Computed values

[PBE+U] Rb4CoO3 (rubidium cobalt oxide) in P-1: largest local spin magnetic moment μ_spin = 2.540 μB
[TASK] thallium bismuth selenide (TlBiSe2) in R-3m: CBM effective mass = 0.18 mₑ
[r2SCAN+rVV10] ZrTi2Si2Ge in Cmmm, at 15 GPa: calculated band gap = 0.0 eV
[revPBE] MoCrSi2 (molybdenum chromium silicide) in P2_1: calculated band gap = 0.0 eV
[PBEsol] tantalum arsenide (TaAs) in I4_1md: c44 = 90.25 GPa
[PET-OMAD-S (machine-learned potential)] willemite-II silicon nitride, -1% uniaxial strain along [111]: strain energy E_s = 1.416 meV atom⁻¹, tension-positive uniaxial stress = -4.767 GPa
[PBE] Ba-Zn-Bi compound Ba2ZnBi2 in Ibam: longest center-to-vertex distance in the Zn coordination polyhedron = 2.893 Å
[r2SCAN+D3(BJ)-ATM] ordered Zr0.5Ti0.5Te2, free-standing 2D crystal, -1.2% biaxial strain in its plane: work function φ = 4.9 eV
[PBE] InSc3O6 (indium scandium oxide) in R3, -2% biaxial strain in the (0001) plane: calculated min. direct gap = 4.043 eV
[PBEsol] Mg-Zn-Pb compound Mg2ZnPb2 in P2/c, on the lattice of Mg2ZnSn2 (remark: doubtful): average DOS within approximately ±0.2 eV of the Fermi level = 0.432 states/eV per atom
[r²SCAN] Ga2AlP2Sb in P3m1: lowest ω_opt(Γ) (< 0 if imaginary) = 57.31 cm-1
[SevenNet-0 (machine-learned potential)] ordered Si0.25Sn0.25Ge0.5O2 in Cmmm: G_H = 114.8 GPa, VRH Young's modulus = 289.6 GPa, Poisson's ratio (Voigt–Reuss–Hill average) = 0.262, longitudinal sound velocity v_l (polycrystalline) = 7.813 km s⁻¹, transverse sound velocity v_t of the polycrystalline aggregate = 4.440 km s⁻¹, Debye temperature from elastic constants = 682.5 K
[PBEsol] MoN in P63/mmc, -2% biaxial strain in the (0001) plane: lattice constant a = 2.773 Å, lattice parameter c = 11.42 Å, density ρ = 9.608 g/cc, average nearest-neighbour interatomic distance = 2.129 Å, smallest first-neighbour distance of molybdenum = 2.114 Å, longest center-to-vertex distance in the Mo coordination polyhedron = 2.176 Å; vs expt.: unstrained MoN (hexagonal): density 9.18 g/cm³ (theoretical density)
[LDA (VWN)] CsGeBrI2 in Cm: calculated band gap = 0.7 eV
[PBEsol+SOC] Mg-In compound MgIn in P-6m2: average DOS within approximately ±0.2 eV of the Fermi level = 0.444 states/eV per atom
[SevenNet-0 (machine-learned potential)] La3TiAl2O9 (lanthanum titanium aluminum oxide) in Cmmm, +1.6% biaxial strain in the (001) plane: mean atomic volume = 12 Å3/atom